With r2SCAN + a Boltzmann-Landauer line model, we obtain for a polycrystalline fluorite CoSi2 interconnect line with a 1 nm nonconducting liner (trench twice as deep as wide, 295 K, diffuse walls, no grain boundaries) (remark: not checked against measurements; some of the line model's inputs missed their lab checks) a R/L at 12 nm trench width of 657 Ω/μm.
Calculations on a polycrystalline bcc W interconnect line with a 2 nm nonconducting liner (2:1 depth:width trench, 295 K, diffuse surface scattering, grain length = wire width) with PBEsol + SOC + a Boltzmann-Landauer line model (remark: not checked against measurements; some of the line model's inputs missed their lab checks) yield a R/L at 10 nm trench width of 3980 Ω/μm, a R/L at 15 nm trench width of 848 Ω/μm, a R/L at 20 nm trench width of 323 Ω/μm and a R/L at 50 nm trench width of 22.5 Ω/μm.
Calculations on a polycrystalline C11b MoSi2 interconnect line with a 1 nm nonconducting liner (trench twice as deep as wide, 295 K, diffuse walls, grain length a third of the conductor's width) with r2SCAN + a Boltzmann-Landauer line model (remark: not checked against measurements; some of the line model's inputs missed their lab checks; the grain boundaries' resistance may depend on the cell; the grain boundaries' resistance may not be converged) yield a R/L at 12 nm trench width of 42300 Ω/μm.
With r2SCAN + a Boltzmann-Landauer line model, we obtain for a polycrystalline Ir (fcc) line with a 0.5 nm nonconducting liner (2:1 depth:width trench, 295 K, diffuse surface scattering, grain length = wire width) (remark: not checked against measurements; some of the line model's inputs missed their lab checks; the functionals differ widely on the bulk resistivity) a R/L at 8 nm trench width of 1570 Ω/μm, a R/L at 10 nm trench width of 815 Ω/μm, a R/L at 15 nm trench width of 262 Ω/μm, a R/L at 20 nm trench width of 122 Ω/μm and a R/L at 50 nm trench width of 13.1 Ω/μm.
Calculations on a polycrystalline MnP-type NiSi interconnect line with a 1 nm nonconducting liner (trench twice as deep as wide, 295 K, diffuse walls, grain length a third of the conductor's width) with r2SCAN + a Boltzmann-Landauer line model (remark: not checked against measurements; some of the line model's inputs missed their lab checks; the grain boundaries' resistance may not be converged; the grain boundaries' resistance may depend on the cell) yield a R/L at 12 nm trench width of 3580 Ω/μm.
Calculations on a polycrystalline RhAl (CsCl prototype) BEOL interconnect line with a 1 nm non-conducting liner (2:1 depth:width trench, 295 K, diffuse surface scattering, grain length = wire width) with r2SCAN + a Boltzmann-Landauer line model (remark: not checked against measurements; some of the line model's inputs missed their lab checks; the grain boundaries' resistance may not be converged) yield a R/L at 8 nm trench width of 10500 Ω/μm, a R/L at 10 nm trench width of 4760 Ω/μm, a R/L at 15 nm trench width of 1240 Ω/μm, a R/L at 20 nm trench width of 500 Ω/μm, a R/L at 50 nm trench width of 33.5 Ω/μm and a R/L at 12 nm trench width of 2570 Ω/μm.
With r2SCAN + a Boltzmann-Landauer line model, we obtain for a polycrystalline hcp Ru interconnect line with no liner (2:1 depth:width trench, 295 K, diffuse surface scattering, grain length = wire width) (remark: not checked against measurements; some of the line model's inputs missed their lab checks; the functionals differ widely on the bulk resistivity; the grain boundaries' resistance may not be converged) a R/L at 8 nm trench width of 1560 Ω/μm, a R/L at 10 nm trench width of 863 Ω/μm, a R/L at 15 nm trench width of 303 Ω/μm, a R/L at 20 nm trench width of 148 Ω/μm and a R/L at 50 nm trench width of 17.1 Ω/μm.
Calculations on a polycrystalline Cu (fcc) line with a 1 nm nonconducting liner (trench twice as deep as wide, 295 K, diffuse walls, grain length three times the conductor's width) with PBEsol + a Boltzmann-Landauer line model (remark: not checked against measurements; some of the line model's inputs missed their lab checks; the grain boundaries' resistance may not be converged; the grain boundaries' resistance may depend on the cell) yield a R/L at 12 nm trench width of 293 Ω/μm.
With r2SCAN + a Boltzmann-Landauer line model, we obtain for a polycrystalline CsCl-type RuAl interconnect line with no liner (trench twice as deep as wide, 295 K, diffuse walls, grains as long as the conductor is wide) (remark: not checked against measurements; some of the line model's inputs missed their lab checks; the grain boundaries' resistance may not be converged; a grain boundary is taken without spin, though a magnetic state lies lower; another form of a grain boundary would change it) a R/L at 8 nm trench width of 2390 Ω/μm, a R/L at 10 nm trench width of 1290 Ω/μm, a R/L at 15 nm trench width of 429 Ω/μm, a R/L at 20 nm trench width of 201 Ω/μm and a R/L at 50 nm trench width of 20.8 Ω/μm.
With PBEsol + a Boltzmann-Landauer line model, we obtain for a polycrystalline NiAl (CsCl prototype) BEOL interconnect line with a 2 nm non-conducting liner (2:1 depth:width trench, 295 K, diffuse surface scattering, grain length = wire width) (remark: not checked against measurements; some of the line model's inputs missed their lab checks; the grain boundaries' resistance may not be converged; the grain boundaries' resistance may depend on the cell) a R/L at 10 nm trench width of 2410 Ω/μm, a R/L at 15 nm trench width of 552 Ω/μm, a R/L at 20 nm trench width of 222 Ω/μm and a R/L at 50 nm trench width of 18.2 Ω/μm.
Calculations on a polycrystalline Rh (fcc) line with a 1 nm nonconducting liner (trench twice as deep as wide, 295 K, diffuse walls, no grain boundaries) with r2SCAN + a Boltzmann-Landauer line model (remark: not checked against measurements; some of the line model's inputs missed their lab checks; the functionals differ widely on the bulk resistivity) yield a R/L at 12 nm trench width of 290 Ω/μm.
With LAK + a Boltzmann-Landauer line model, we obtain for a polycrystalline fluorite NiSi2 interconnect line with a 1 nm nonconducting liner (trench twice as deep as wide, 295 K, diffuse walls, grain length three times the conductor's width) (remark: not checked against measurements; some of the line model's inputs missed their lab checks; the grain boundaries' resistance may not be converged) a R/L at 12 nm trench width of 1680 Ω/μm.